First-principles data

MnPt5Ga4 in P4/mmm was studied in hybrid DFT (HSE06), where its average volume per atom equals 15.0 Å³/atom. AgAlSiTe4 in I-4 (+0.8% uniaxial strain along [001]) was studied in DFT-LDA (remark: doubtful), where its directional harmonic mean hole mass ⟨1/m_h*⟩⁻¹ equals 0.286 mₑ. Within hybrid DFT (HSE06), Sc2AlSi2 in Immm is found to have a bulk elastic modulus of 108 GPa. Ca5B3O9F in Cm was studied in LAK, where its theoretical min. direct gap equals 4.831 eV. Within DFT (PBEsol), AlCoNiCu in Pmmm is found to have a frequency of the lowest Γ-point optical mode (negative values denote imaginary frequencies) of 144.1 1/cm. YTlSeTe in P-6m2 was studied in DFT (PBEsol), where its C13 equals 27.72 GPa, its C33 equals 72.25 GPa, its C44 equals 25.43 GPa, its Hill-averaged Poisson ratio equals 0.266, its aggregate compressional wave velocity V_P equals 3.187 km/s and its transverse sound velocity v_t of the polycrystalline aggregate equals 1.798 km/s. Within DFT (r2SCAN), Sr2BiSbO4BrCl in Pm is found to have a theoretical E_gap of 3.84 eV. Ag6Si2O7 in P2/c (+3% uniaxial strain along [010]) was studied in hybrid DFT (HSE06), where its theoretical min. direct gap equals 1.699 eV and its median optical transition energy equals 7.299 eV. Within r2SCAN+D3(BJ), AlGeS3 in P-31m (on the lattice of InGeS3) (remark: doubtful: a control may not isolate what it is meant to, or may not be quite as described) is found to have a Hill-averaged shear modulus G_H of 17.21 GPa, a VRH Young's modulus of 40.94 GPa, a C11 of 111.8 GPa, a C12 of 28.03 GPa, a C13 of -1.30 GPa and a C33 of 14.79 GPa. Within DFT (PBEsol), LuCu4 in I4/m is found to have a theoretical E_gap of 0.00 eV. Within MS-PBEl, Co2Pt in Cmcm (-3.6% uniaxial strain along [100]) is found to have a magnetic moment of 1.33 μ_B/atom. Within DFT (r2SCAN), Be5STe4 in Imm2 is found to have a theoretical min. direct gap of 2.002 eV. Y2SiCrO8 in I-4 was studied in MACE-MPA-0 (machine-learned potential) (remark: without LO-TO splitting), where its highest-frequency Γ mode without LO–TO splitting equals 806 1/cm. Within TASK, TiCr2S6 in C2/m (-0.75% uniaxial strain along [010]) is found to have a magnetic moment of 0.48 μ_B/atom. A-type yttrium sesquioxide in P-3m1 was studied in hybrid DFT (HSE06), where its average electron effective mass equals 0.75 mₑ. Within rVV10, BiInTe3 in R3m (remark: doubtful: the gap is so narrow that the bands may be crossed or inverted) is found to have a theoretical min. direct gap of 0.735 eV.